First-principles data

[vdW-DF-cx] monoclinic Co2ZnO3 (space group C2/m), moments aligned ferromagnetically: net moment = 0.99 μB per atom